Simulation summary

MACE-MPA-0 (machine-learned potential) run on ScIn2AlN4 (R3m) finished: bulk elastic modulus = 190 GPa
DFT (PBEsol) run on HfCoAl2, slab cut parallel to the (001) plane, slab thickness of about 13 Å, indexed in the ordered cell, Al atoms nearest the surface replaced with In finished: vacuum work function = 3.93 eV
hybrid DFT (HSE06) run on Y2FeC2(001) (C2/m, monoclinic), t_film = 22.5 Å finished: density of states within about 0.2 eV of the Fermi energy = 0.251 states/eV per atom, spin polarization P close to the Fermi level = -19.84 %, maximum spin magnetic moment on a single atom = 2.194 μ_B
DFT (r2SCAN) run on La8Sn5Te (I-4, tetragonal) finished: a = 9.811 Å, lattice parameter c = 9.810 Å